Computed values

LuFBr<sub>2</sub> (Immm, #71); HSE06+D3(BJ); calculated E<sub>g</sub> 4.93 eV
SrBaRbO<sub>6</sub>I (R3, #146); GGA-PBEsol; compression modulus 47 GPa
Lu<sub>3</sub>N<sub>2</sub> (R-3m, #166); r²SCAN; ΔH<sub>f</sub> -1.59 eV/atom
Te2Se (R3m), +1.2% biaxial strain in the (0001) plane; r2SCAN+rVV10; V/N 31.4 Å^3/atom